VMg2SbO6 [R3, no. 146]
functional: hybrid DFT (HSE06)
calculated band-gap energy: 3.2 eV

Ba3TiAs4 [Pnma]
functional: r2SCAN+rVV10
effective hole mass parallel to a: 0.81 m0
effective hole mass parallel to b: 0.86 m0
effective mass of holes in the c direction: 1.7 m0

cesium rubidium aluminum arsenide CsRb2AlAs2 [Ibam, no. 72]
functional: r2SCAN+rVV10
electron DOS mass mde: 0.21 m0
NC (300 K): 2.5e+18 cm^-3
energy separation between the two lowest conduction bands: 1.28 eV
effective mass of a hole (m*h): 0.88 m0
DOS effective mass m*_DOS (holes): 1.2 m0
Nv at 300 K: 3.1e+19 cm^-3

chalcopyrite MgSiAs2
functional: DFT (r2SCAN)
me* (∥ ab): 0.34 m0
electron effective mass along the c axis: 0.41 m0

BaRh2InGa intermetallic [P4/nmm, no. 129]
functional: DFT (r2SCAN)
width of the photon-energy range with hyperbolic dispersion: 0.00 eV
average interband dielectric loss factor ε″ over the 800–2500 nm band: 40

KNa2Ag2Br5 [C2/m]
functional: r2SCAN+rVV10
Ag–Br nearest-neighbor distance: 2.84 Å
Na–Br nearest-neighbor distance: 2.91 Å
K–Br nearest-neighbor distance: 3.12 Å

lanthanum indium telluride La2InTe [Pmmm, no. 47]
functional: r2SCAN+rVV10
unscreened intraband plasma energy: 3.07 eV
minimum Drude plasma frequency over polarization directions: 2.58 eV
lowest plasmon energy: 5.34 eV
solar absorptivity of the opaque material: 54 %
T_vis of a 10 nm film: 47 %
width of the photon-energy range with hyperbolic dispersion: 0.00 eV

RhPt5Zn4 intermetallic [P4/mmm, no. 123]
functional: DFT (r2SCAN)
Rh spin moment magnitude (with SOC): 1.04 μB
net spin moment with SOC: 1.49 μB per formula unit

Mn5FeRh6 intermetallic [Immm, no. 71]
functional: DFT (r2SCAN)
manganese 3d density of states at the Fermi energy per eV per manganese atom: 0.29
iron 3d density of states at the Fermi energy per eV per iron atom: 0.17
rhodium 4d density of states at the Fermi energy per eV per rhodium atom: 0.53

hafnium molybdenum silicide HfMoSi [Pnma, no. 62]
functional: DFT (r2SCAN)
plasma frequency: 3.04 eV
√⟨v_F²⟩: 3.83 ×10⁵ m/s
ρ0λ product: 22.0 ×10⁻¹⁶ Ω m²
minimum unscreened plasma frequency: 2.77 eV
maximum Drude plasma frequency: 3.22 eV
resistivity × MFP along the best axis: 20.2 ×10⁻¹⁶ Ω m²

C8H5CrNO3 [P2_1/c, no. 14]
functional: r2SCAN+rVV10
electron effective mass along the c axis: 4.5 m0
conduction-band effective mass along the bc-plane normal: 14 m0
electron effective mass me* along the b direction: 18 m0

La2InGa intermetallic [Fm-3m, no. 225]
functional: DFT (r2SCAN)
interband part of Im ε(ω) at a photon energy of 0.5 eV: 8.8
interband part of Im ε(ω) at a photon energy of 0.75 eV: 30
interband part of Im ε(ω) at a photon energy of 1 eV: 53
interband part of Im ε(ω) at a photon energy of 1.25 eV: 48
interband part of Im ε(ω) at a photon energy of 1.5 eV: 38
interband part of Im ε(ω) at a photon energy of 2 eV: 24

SrCo2Ga9 [P6/mmm]
functional: DFT (r2SCAN)
average Sr Bader charge: 1.40 e
average Co Bader charge: -0.67 e
average Ga Bader charge: -0.01 e

Sr3In4Al2 [C2/m]
functional: DFT (r2SCAN)
L* (CIELAB colour): 81
color coordinate a*: -1
CIELAB b* (+ yellow, − blue): 2
chroma in the CIE L*a*b* colour space: 2

NaPmS2O8 [P2_1/m, no. 11]
functional: DFT (r2SCAN)
electron effective mass me* along the b direction: 1.1 m0
electron mass 2° off the a-axis: 6.1 m0

ScNiRhSn intermetallic [F-43m, no. 216]
functional: DFT (r2SCAN)
L* (CIELAB colour): 72
color coordinate a*: -1
CIELAB b* (+ yellow, − blue): 1
chroma in the CIE L*a*b* colour space: 1